First-principles data

CaScPt₂Ga₂ in P3̄m1, #164 by hybrid DFT (HSE06) → average DOS within approximately ±0.4 eV of the Fermi level 0.461 states/eV per atom
Mg₄Pt₃ in R3̄m, #166, nickel substitutional on platinum (14-fold site), 1/12 substitution by hybrid DFT (HSE06) → average DOS within approximately ±0.4 eV of the Fermi level 0.285 states/eV per atom
Hf2Zr2S5Te3 in P1, neutral Te vacancy (site 3 of 3), 24-atom cell by rev-vdW-DF2 → average DOS within approximately ±0.4 eV of the Fermi level 0.302 states/eV per atom
NbWCrMn in F-43m, neutral Mn vacancy, 32-atom cell by DFT (r2SCAN) → average DOS within approximately ±0.4 eV of the Fermi level 0.465 states/eV per atom
CaMg₈Rh₄ in C2/m, #12 by MGGAC → average DOS within approximately ±0.4 eV of the Fermi level 0.478 states/eV per atom
Y2Ir3Ga in R-3m, Ge substituting for Ga, 1 in 4 by mBEEF → average DOS within approximately ±0.4 eV of the Fermi level 0.601 states/eV per atom
Mg₄Au₅Al in P4/mmm, #123, neutral boron at an interstitial site, 40 atoms/cell by BEEF-vdW → average DOS within approximately ±0.4 eV of the Fermi level 0.267 states/eV per atom
GdNiAl in P-62m, Lu substituting for Gd, 1 in 9 by hybrid DFT (HSE06) → average DOS within approximately ±0.4 eV of the Fermi level 0.525 states/eV per atom, spin polarization P close to the Fermi level 3.97 %, total spin magnetic moment of the cell 58.71 μB, maximum site-projected spin moment 7.160 μB